[r²SCAN] orthorhombic VCuO3 [Cmcm]: formation energy = -1.85 eV per atom
[r²SCAN] monoclinic URbF4 [P21/m]: formation energy = -3.66 eV per atom
[r²SCAN+rVV10] monoclinic W2Ti3O11Cl2 [P21]: formation energy = -2.67 eV per atom
[r²SCAN] trigonal Zn2Pt2Ca3P4 [P-3m1]: formation energy = -1.07 eV per atom
[r²SCAN+rVV10] MnTl2SnPo4 [I-42m]: formation energy = -0.24 eV per atom
[GGA-PBE] cubic Laves phase Os2U: formation energy = -0.07 eV per atom
[r²SCAN+U+rVV10] trigonal chromic arsenite (CrAsO3) [P-31c]: formation energy = -1.86 eV per atom
[r²SCAN+rVV10] BaZnSn [P63/mmc]: formation energy = -0.64 eV per atom
[HSE] triclinic NaP2N4H [P1]: formation energy = -0.56 eV per atom
[r²SCAN] monoclinic Hg2Ag7Cl11 [C2/m]: formation energy = -0.65 eV per atom
[GGA-PBE] rhombohedral LuK3Cl6 [R-3c]: formation energy = -2.16 eV per atom
[PBE+U] trirutile-type manganese(II) antimonate: formation energy = -1.81 eV per atom
[GGA-PBE] monoclinic SnIr [C2/m]: formation energy = -0.16 eV per atom
[r²SCAN] tetragonal OsSrF8 [P-42m]: formation energy = -2.50 eV per atom
[GGA-PBE] triclinic CoSi3BP4 [P1]: formation energy = -0.34 eV per atom
[r²SCAN] diaspore-type cobalt fluoride hydroxide: formation energy = -1.52 eV per atom
[rev-vdW-DF2] trigonal TaHfC [P3m1]: formation energy = -0.62 eV per atom
[HSE] tetragonal BaAg2SiS4 [I-42m]: formation energy = -1.04 eV per atom
[r²SCAN+D4] C2I13Cl5 [P1]: formation energy = -0.02 eV per atom
[r²SCAN] rhombohedral GdKO2 [R-3m]: formation energy = -2.92 eV per atom
[r²SCAN+rVV10] hexagonal HfSrS2 [P63/mmc]: formation energy = -1.88 eV per atom
[HSEsol] K2Li3InTe4 [P-3m1]: formation energy = -1.05 eV per atom
[r²SCAN+rVV10] rhombohedral Bi5Cd5Li4 [R3m]: formation energy = -0.24 eV per atom
[GGA-PBE] monoclinic LuCsCl4 [P2/c]: formation energy = -2.23 eV per atom